K2CaBr4 (space group Pbam), (011) surface; r²SCAN; γ_surf 0.25 J/m²
B1 NdSb; r²SCAN; G 36.7 GPa; Young's modulus of elasticity 91 GPa
BaAl3Si (space group I4mm), (001) surface; r²SCAN; γ_surf 0.72 J/m²
Ni2CoTa (space group Amm2); r2SCAN+DMFT at 600 K with a fixed double counting, paramagnetic; DMFT gap in the paramagnetic phase 0.0 eV; DFT+DMFT mass enhancement factor 1.25; γ per formula unit (DMFT) 3.5 mJ/(mol K²); largest single-axis instantaneous local moment from dynamical mean-field theory 1.39 Bohr magnetons; DMFT long-time local moment along one axis in the paramagnetic state, maximum over sites 0.08 Bohr magnetons
cubic PbRbCl3; r²SCAN; ΔH_f -1.70 eV atom⁻¹
LiMnO4·3H2O (space group P6_3mc); the RPA on formation and cohesion (on r2SCAN's orbitals) (remark: from α-Mn); formation energy in the random phase approximation -1.191 eV atom⁻¹
Fe5SiB2 (space group I4/mcm); r2SCAN+DMFT at 600 K with a fixed double counting; proportion of states on the magnetic ions at the poorer edge of the DMFT band gap, defined as 0 if the gap is absent or set by a broad band 0.00 %; site-averaged persistent magnetic moment μ_Fe in DMFT 0.74 Bohr magnetons
quadruple perovskite Sn4Cu3SrO12; r2SCAN+U; maximum local moment m_max 0.70 Bohr magnetons; magnetic polarization J 0.15 T; energy gain of the FM state over the most stable alternative spin configuration 1 meV per magnetic atom